Computed values

Hf3AuN (Pm-3m), neutral Au-on-Hf antisite, 40-atom cell, from the pure elements by GGA-PBEsol → defect formation energy 2.56 eV
monoclinic Li$_{2}$BaSiSTe$_{2}$Se (Cm) by r2SCAN meta-GGA → B$_{0}$ 31 GPa
tetragonal Fe$_{13}$Sn$_{2}$Ge (P4/mmm) by GGA-PBEsol → E$_{f}$ -0.01 eV atom⁻¹
tetragonal Rh$_{4}$InSn$_{6}$ (I$\bar{4}$2m), (001) slab, 9.7 Å thick by HISS → E$_{vac}$ − E$_{F}$ 4.81 eV
trigonal Ta$_{2}$Sn$_{3}$Se$_{10}$ (P$\bar{3}$m1), neutral lithium interstitial, 45-atom supercell, referenced to the pure elements by r²SCAN+D3(BJ) → defect formation energy -1.57 eV
tetragonal FeSi$_{2}$ (P4/mmm), silver substitutional on silicon, 1 out of 16 by GGA-PBEsol → density of states within about 0.4 eV of the Fermi energy 0.361 states/eV per atom
LiRuO3 (R-3c) by GGA-PBEsol → B$_{0}$ 180 GPa
orthorhombic ordered Sn$_{0.375}$Ge$_{0.375}$Si$_{0.25}$ (Pmm2), lead substitutional on tin (next to 4 Si), 1 out of 12 by r2SCAN meta-GGA → substitutional energy 0.57 eV
monoclinic ordered In$_{0.2}$Al$_{0.8}$As$_{0.4}$Sb$_{0.6}$ (Cm) by DFT-LDA (remark: doubtful) → harmonic mean of the directional hole effective masses 0.150 m_0
YCuBi2 (P4/nmm), (100) surface, 6.7 Å film by N12 → E$_{vac}$ − E$_{F}$ 3.71 eV
monoclinic FeCo$_{5}$B$_{2}$ (P2$_{1}$) by PET-OMat-S (machine-learned potential) → E$_{f}$ -0.19 eV atom⁻¹
TaIr (I41/amd), (110) surface, 9.6 Å film by GGA-PBEsol → density of states within about 0.2 eV of the Fermi energy 0.730 states/eV per atom
rhombohedral Lu$_{6}$IrO$_{12}$ (R$\bar{3}$) by r2SCAN meta-GGA → E$_{f}$ -3.24 eV atom⁻¹
monoclinic Ca$_{3}$Pd$_{2}$As$_{4}$ (C2/m), neutral calcium on the palladium site, 36-atom supercell, referenced to the pure elements by GGA-PBEsol → defect formation energy 0.63 eV
tetragonal FeCo$_{5}$Zn$_{2}$ (I4/mmm) by r2SCAN meta-GGA (remark: doubtful: it includes the strain energy of another functional's geometry) → E$_{f}$ -0.04 eV atom⁻¹
HoCrO4 (I41/amd), (100) surface, 10.7 Å film by PBEsol+DMFT → maximum long-time d-shell magnetic moment in the paramagnetic phase 1.722 μB, largest instantaneous d-shell magnetic moment 2.183 μB
cubic Nb$_{3}$In (Pm$\bar{3}$n), tungsten substitutional on indium, 1 out of 8 by DFT-LDA → density of states within about 0.4 eV of the Fermi energy 1.185 states/eV per atom
tetragonal La$_{10}$Sn$_{4}$O$_{3}$ (I4/mmm) by DFT-LDA → density of states within about 0.4 eV of the Fermi energy 0.819 states/eV per atom
monoclinic FeNb$_{2}$O$_{6}$ (C2/m), (010) slab, 5.6 Å thick by PBEsol+DMFT → computed E$_{g}$ 1.50 eV [measured: bulk FeNb2O6 (columbite, Pbcn): optical gap = 2.08 eV (Fe2+ to Nb5+ charge-transfer transition)]
monoclinic HfTa$_{2}$WC$_{4}$ (Cm) by rVV10 → computed E$_{g}$ 0.00 eV
orthorhombic Ba$_{2}$SnBi$_{2}$ (Immm), (001) slab, 15.3 Å thick by r2SCAN meta-GGA → computed E$_{g}$ 0.00 eV
hexagonal Mg$_{4}$Zn$_{3}$ (P6/mmm), indium substitutional on magnesium (14-fold site), 1 out of 24 by PET-OMAD-S (machine-learned potential) → substitutional energy 0.08 eV
hexagonal RbCaCO$_{3}$F (P$\bar{6}$m2), (11$\bar{2}$0) slab, 10.2 Å thick by HSE06 hybrid DFT → electron affinity (EA) 1.21 eV
orthorhombic YRh$_{2}$NiSi$_{2}$ (Imma), gold substitutional on nickel, 1 out of 6 by r2SCAN meta-GGA → substitutional energy 1.28 eV
hexagonal Ti$_{6}$AuAs$_{2}$ (P$\bar{6}$2m), (10$\bar{1}$0) slab, 6.1 Å thick by r2SCAN meta-GGA → E$_{vac}$ − E$_{F}$ 4.01 eV
Pb2CdO2I2 (C2/m) by r²SCAN+rVV10 → average interlayer distance d 7.056 Å
rhombohedral Cs$_{4}$ZnAs$_{2}$ (R$\bar{3}$m), (11$\bar{2}$0) slab, 12.3 Å thick by r²SCAN+SOC (remark: doubtful: it includes the strain energy of another functional's geometry) → E$_{surf}$ 0.23 J m⁻²
Co2P (Cm) by HSE06 hybrid DFT → total magnetic moment per cell 17 μB, largest on-site spin moment 1.839 μB
Cd4HgS4Te (Cm), (010) surface, 4.2 Å film by HSE06 hybrid DFT → computed E$_{g}$ 2.79 eV
monoclinic Sc$_{3}$Ni$_{7}$P$_{4}$ (C2/m), neutral nickel vacancy (site 4 of 4), 28-atom supercell by r2SCAN meta-GGA → density of states within about 0.4 eV of the Fermi energy 0.578 states/eV per atom
tetragonal Sc$_{2}$RuCo (P4/mmm) by r²SCAN-L → density of states within about 0.2 eV of the Fermi energy 0.534 states/eV per atom
monoclinic Ag$_{2}$Cr$_{2}$SnS$_{6}$ (C2/m), (110) slab, 10.3 Å thick by HSE06 hybrid DFT (remark: doubtful: it includes the strain energy of another functional's geometry) → E$_{surf}$ 0.68 J m⁻²